compound & symmetry & theory & remark & E$_f$ [eV atom⁻¹] \\
\hline
PdTi & P4/nmm, no. 129 & r2SCAN & - & -0.54 \\
tetragonal YInOSe$_{2}$ & P4/nmm & r²SCAN+D3(BJ)-ATM & - & -2.04 \\
As$_2$BaO$_8$Zr & C2/m, no. 12 & HSE06 & - & -2.30 \\
AgGa$_7$ & Fm-3m, no. 225 & PBEsol & - & 0.02 \\
B$_4$GaP$_5$ & R3m, no. 160 & LDA & - & -0.30 \\
ordered Ge$_{0.625}$Sn$_{0.375}$ & R3m, no. 160 & HSE06 & - & 0.06 \\
AlAu$_2$Mg & P6$_3$/mmc, no. 194 & r2SCAN & - & -0.54 \\
Nb3AsP2 & Fdd2 & PBEsol & - & -0.98 \\
CaSSe & Cmcm, no. 63 & vdW-DF3-opt1 & - & -1.34 \\
Mo$_2$Ti$_2$V & R-3m, no. 166 & r²SCAN+SOC & - & -0.07 \\
Cu$_2$SSe$_3$SnZn & Cm, no. 8 & rev-vdW-DF2 & doubtful: it includes the strain energy of another functional's geometry & -0.41 \\
MoRuW$_2$ & Fm-3m, no. 225 & vdW-DF-C09 & - & 0.17 \\
LaMg$_2$Zn$_2$ & I4/mmm, no. 139 & MS2 & doubtful: it includes the strain energy of another functional's geometry & -0.21 \\
GeHf$_2$O$_8$Sn & Cmmm, no. 65 & PBEsol & - & -2.67 \\
RuTeF & P3m1 & r²SCAN-L & doubtful: it includes the strain energy of another functional's geometry & -0.64 \\
AgAlAsAuS$_4$ & P1, no. 1 & HSE06 & doubtful: it relaxed to a cell whose proportions differ from the given one's by over 8% & -0.39 \\
C15b Laves phase Cu$_4$MgSn & - & OFR2 & - & -0.12 \\
AlMgO$_4$Sc & Imma, no. 74 & r2SCAN & - & -3.36 \\
Pb$_2$S$_3$SeZn$_2$ & R3m, no. 160 & r2SCAN & - & -0.65 \\
Au$_2$CdSn & Fm-3m, no. 225 & mBEEF & - & -0.08 \\
BaCl$_2$N$_6$Sr & Pm, no. 6 & N12 & - & -0.83 \\
VAu3 & I4/mmm & r²SCAN+rVV10 & not the ground state & -0.05 \\
NPtTi$_3$ & Pmmm, no. 47 & r2SCAN & - & -1.20 \\
TaTi$_5$ & Cmmm, no. 65 & PBEsol & - & 0.10 \\
Ir$_3$NiSc$_4$ & I4/mmm, no. 139 & vdW-DF & doubtful: it includes the strain energy of another functional's geometry & -1.00 \\
AgCa$_2$In & P4/mmm, no. 123 & PBEsol & - & -0.38 \\
AlAuIrZr & F-43m, no. 216 & LDA & - & -0.65 \\
AgBaGe$_3$ & I4mm, no. 107 & MACE-MPA-0 (machine-learned potential) & - & -0.33 \\
AlC$_2$STi$_4$ & P-6m2, no. 187 & MACE-MPA-0 (machine-learned potential) & - & -1.01 \\
wurtzite beryllium telluride & P6$_3$mc, no. 186 & RPA@r²SCAN & - & -0.56 \\
Zr3TaC4 & Cmmm & PET-OMAD-S (machine-learned potential) & - & -0.93 \\
Cs$_2$F$_6$RbRh & R-3, no. 148 & LDA & - & -2.58 \\